Simulation summary

crystal & symmetry & method & maximum magnitude of the atomic-sphere moment μ(Co) [μB] & maximum magnitude of the atomic-sphere moment μ(O) [μB] \\
\hline
triclinic CoP$_{3}$O$_{9}$ & P$\bar{1}$ & HSE & 3.11 & 0.14 \\